First-principles data

SrCl<sub>3</sub> in R-3m / PBE / total magnetic moment per atom: 0.25 μB per atom
Sb2O3 in Pccn / r²SCAN+rVV10 / total magnetic moment per atom: 0.00 μB per atom
Ca<sub>3</sub>Fe<sub>2</sub>O<sub>5</sub>Cl<sub>2</sub> in I4/mmm / r²SCAN / total magnetic moment per atom: 0.00 μB per atom
Li<sub>8</sub>SnSi in I4<sub>1</sub>/a / r²SCAN / total magnetic moment per atom: 0.00 μB per atom
NaSnP in P6<sub>3</sub>mc / HSE06 / total magnetic moment per atom: 0.00 μB per atom
W<sub>3</sub>Si<sub>4</sub>N<sub>9</sub> in P3m1 / PBE / total magnetic moment per atom: 0.00 μB per atom
SrPb3F8 in R-3m / PBE0 / total magnetic moment per atom: 0.00 μB per atom
NbVCo<sub>2</sub>Sn<sub>2</sub> in P6<sub>3</sub>/mmc / r²SCAN / total magnetic moment per atom: 0.00 μB per atom